Computed values

We ran r2SCAN on the (10-12) surface of Ru2SrO6 (P6_3/mcm) (terminated by 2 O over Ru, from the bulk band edges) and found that its electron affinity is 5.00 eV. We ran HSE06 on the (001) surface of CoY2F8 (C2/m) (terminated by F (out of 3 F) over Co, from the bulk band edges) and found that its electron affinity is 4.34 eV. When the (110) surface of MgGa2SiN4 (I-42m) (ending in N over 2 Ga, from the bulk band edges) is calculated with r2SCAN, the electron affinity is 3.21 eV. We ran HSE06 on the (010) surface of Sr2ScSbO6 (P21/c) (ending in 2 O over Sr2ScSbO2, from the bulk band edges) and found that its electron affinity is 1.86 eV. We ran r2SCAN+U on the (001) surface of α-cobalt metavanadate (C2/m) (terminated by O over V, from the bulk band edges) and found that its electron affinity is 4.35 eV. When the (100) surface of BaSr3Ti4O12 (I4mm) (ending in half a plane of Ti4O8 over BaSr3O4, from the bulk band edges) is calculated with r2SCAN, the electron affinity is 3.59 eV. We ran HSE06 on the (110) surface of GaBi3O6 (Cmc2_1) (terminated by O over Bi, O and Ga, from the bulk band edges) and found that its electron affinity is 2.46 eV. When the (100) surface of CrRb3F7 (P4/mbm) (terminated by Rb over F, from the bulk band edges) is calculated with r2SCAN+U, the electron affinity is 5.36 eV.